Simulation summary

Compound; Case; Functional; Remark; Result
a Si dangling bond (backed by three Si) near the interface of HfO2 on Si(001); 0.6 Å into the Si from interface 1, the upper (001) face of Si against HfO2, total charge -1, reaction: Si-H + H in a bond of the channel → bare Si + H2; HSE; "one path at one site in one model; this method missed its lab check"; "energy of the initial state relative to the neutral dangling bond alone, H2 in the gas and an electron at the conduction edge of Si 0.12 eV; energy of the transition state relative to the neutral dangling bond alone, H2 in the gas and an electron at the conduction edge of Si 0.99 eV"
model 3 of the (Si2O)≡Si• dangling bond near the Si(001)/SiO2 interface; 0.7 Å into the Si from interface 2, total charge -1, reaction: Si-H + H in a bond of the channel → bare Si + H2; HSE; "one path at one site in one model; the bonds that change differ from those named; this method missed its lab check"; energy of the initial state relative to the neutral dangling bond alone, H2 in the gas and an electron at the conduction edge of Si -0.01 eV